[DFT-r2SCAN] C15 ZrFe₂, face: (1 1 1), rich: Fe: γ_(111) (most stable termination, Fe-rich limit) = 2.29 J/m2, work function Φ of the lowest-energy (111) surface termination at the Fe-rich limit = 3.68 eV